First-principles data

Compound  Space group  Case  Theory  Remark  Surface energy [J/m2]  experiment
Li3Sb  Pm-3m, No. 221  (111) face, d_slab = 4.7 Å  LDA  -  0.44  -
L10 CuNi  -  (110) face, d_slab = 12.2 Å  PBEsol  -  2.30  -
Sc3AlN4  R-3m, No. 166  (11-20) face, d_slab = 7.8 Å  PBE  -  2.62  -
Li2AuGa  F-43m, No. 216  (110) face, d_slab = 4.4 Å  LDA  doubtful: it includes the strain energy of another functional's geometry  0.84  -
TiVC2  P4/mmm, No. 123  (110) face, d_slab = 16.8 Å  PET-OMAD-S (machine-learned potential)  -  1.60  -
PbSnSe2  P4/nmm  (100) surface, 4.3 Å film  r2SCAN  doubtful: it includes the strain energy of another functional's geometry  0.19  -
hexagonal La2O3  -  (0001) face, d_slab = 6.0 Å  PBEsol  -  0.77  -
Na3PN2O6  Imm2  (010) surface, 15.7 Å film  optB86b-vdW  doubtful: it includes the strain energy of another functional's geometry  0.33  -
MgGeAs2  I-42d, No. 122  (110) face, d_slab = 6.3 Å  SevenNet-0 (machine-learned potential)  -  0.54  -
NiPdSi  F-43m, No. 216  (110) face, d_slab = 9.8 Å  PET-OMat-S (machine-learned potential)  -  1.31  -
Ga3Al2P4As  R3m, No. 160  (11-20) face, d_slab = 5.9 Å  PBE  -  0.81  -
W2Mo  Fmmm, No. 69  (010) face, d_slab = 8.9 Å  LDA  doubtful: it includes the strain energy of another functional's geometry  3.67  -
In2GaAl2As5  Cm, No. 8  (010) face, d_slab = 4.2 Å  PET-MAD-S 1.6 (machine-learned potential)  -  0.56  -
t-ZrO2  -  (100) face, d_slab = 10.8 Å  PBEsol  -  1.17  ZrO2 (tetragonal, P42/nmc): mean surface energy = 0.9 J/m² (powder, nanostructure, surface enthalpy, nanocrystalline, area from XRD crystallite size, oxide melt solution calorimetry)
TaW  Cmmm  (010) surface, 6.9 Å film  PBE  -  2.83  -
MnFe3  P-6m2, No. 187  (11-20) face, d_slab = 3.7 Å  PBEsol  doubtful  3.86  -